DFT results

α-cristobalite SiO2(101) with 4.9 single silanols per nm², band of the skeletal bend at CH bonded to two C and Ir (mixed with the antisymmetric Ir-C stretch of CH bonded to two C and Ir; skeletal bend at Ir bonded to four C and O; the 4th highest in wavenumber of 4 such; one mode per cell) at the reacting site after the step O-H* + Ir(MeCp)(chd) → O-Ir(chd)* + MeCpH (chd = 1,3-cyclohexadiene), 1.6 nm² cell; r2SCAN+rVV10 (remark: the product may have lower forms); share of the named motion in the band 40 %
clean Ir(111), band of the skeletal bend at CH bonded to two C, Ir and Pt (the higher in wavenumber of 2 such; one mode per cell) at the reacting site after the step Pt(MeCp)Me3 → C9H15Pt* + H* (Pt(MeCp)Me3 dissociates at a C-H bond of the ring's methyl), computational cell 1.0 nm² in area; r2SCAN+rVV10 (remark: the product may have lower forms); share of the named motion in the band 21 %
a-InGaZnO4 surface at a coverage of 6.9 OH/nm², band of the skeletal bend at C bonded to three C and N (mixed with the rock of CH3 bonded to C; the 2nd highest in wavenumber of 3 such; one mode per cell) at the reacting site before the step O-SiH2(NHtBu)* + H2O → O-SiH2(OH)* + tBuNH2 (earlier: SiH2(NHtBu)2 binds at O-H and loses NHtBu as tBuNH2), computational cell 1.2 nm² in area; r2SCAN+rVV10 (remark: one small patch, and a learned potential made the glass); share of the named motion in the band 46 %
(0001)-oriented α-Al2O3 with a hydroxylated surface (15.3 bridging OH sites/nm²), band of the bend of OH bonded to two Al and Ru (mixed with the bend of OH bonded to two Al; the 3rd highest in wavenumber of 3 such; 2 modes per cell) at the reacting site after the step O-H* + RuCp2 → O-Ru(C5H5)* + CpH, computational cell 1.4 nm² in area; r2SCAN+rVV10 (remark: the product may have lower forms); share of the named motion in the band 67 %